Computed values

Compound  System  Functional  Remark  Quadrupole coupling C_Q of ⁷¹Ga [MHz]
amorphous InGaZnO4 (cooled at 3 K/ps)  Ga atom (bonded to 5 O at 1.84 to 2.18 Å), defect-free, quenched sample 3  r²SCAN with semicore states  such values missed their lab check; a learned potential made the glass  12.6